Calculated properties

Calculations on tetragonal Cd₄Se₃Te (#123) with rev-vdW-DF2 yield an E_form of -0.4 eV atom⁻¹.
With r²SCAN, we obtain for triclinic AgCd₂AlSe₄ (#1) (P1 ordered phase, 54% dissimilar pairs) an E_form of -0.7 eV atom⁻¹.
With LDA, we obtain for tetragonal UNi₂P₂ (#129) an E_form of -0.8 eV atom⁻¹.
With rVV10, we obtain for Hg2GeTe4 (I-42m) (remark: doubtful: it includes the strain energy of another functional's geometry) an E_form of 0.0 eV atom⁻¹.
With rMS-RPBEl, we obtain for cubic Ba₂CaMnO₆ (#225) (remark: doubtful: it includes the strain energy of another functional's geometry) an E_form of -2.1 eV atom⁻¹.
Calculations on tetragonal Zr₄MoN₄ (#87) with RPA@r2SCAN yield an E_form of -1.5 eV atom⁻¹.
With HSE06, we obtain for tetragonal TaCu₂ (#139) an E_form of 0.2 eV atom⁻¹.
With SCAN+rVV10, we obtain for monoclinic Ta₂PdNiSi₄ (#6) an E_form of -0.3 eV atom⁻¹.
Calculations on hexagonal Pd₂Co₃In₃ (#189) with r²SCAN yield an E_form of 0.0 eV atom⁻¹.
With PET-OMat-S (machine-learned potential), we obtain for monoclinic Mo₄Pd₄AgAu₃ (#5) an E_form of 0.1 eV atom⁻¹.
With HSE06, we obtain for tetragonal Zr₂Pd₂Sn (#127) (remark: doubtful: it includes the strain energy of another functional's geometry) an E_form of -0.8 eV atom⁻¹.
With MS-B86bl, we obtain for orthorhombic Ba₄Ga₃Pb (#25) (remark: doubtful: it includes the strain energy of another functional's geometry) an E_form of -0.4 eV atom⁻¹.
Calculations on monoclinic Sc₂V₂O₇ (#12) (spin-polarized, FM) with PBEsol yield an E_form of -3.0 eV atom⁻¹.
Calculations on tetragonal FeNiCu₂ (#99) with LDA yield an E_form of 0.0 eV atom⁻¹.
Calculations on rhombohedral Sc₃S₂ (#166) with SCAN (remark: doubtful: it includes the strain energy of another functional's geometry) yield an E_form of -1.7 eV atom⁻¹.
With PBEsol, we obtain for orthorhombic SrCaHf₂O₆ (#31) an E_form of -3.5 eV atom⁻¹.